DFT results

1. Rh4InGa3 [I4/mmm]: DFT-r2SCAN mean ε2 over 800–2500 nm (interband only, no Drude term) 19
2. alpha-Be17Ti2: DFT-r2SCAN mean ε2 over 800–2500 nm (interband only, no Drude term) 34
3. GaCu2Pd8 [C2/m, monoclinic]: DFT-r2SCAN mean ε2 over 800–2500 nm (interband only, no Drude term) 52
4. Ni7Ti3As4 [C2/m, monoclinic]: DFT-r2SCAN mean ε2 over 800–2500 nm (interband only, no Drude term) 36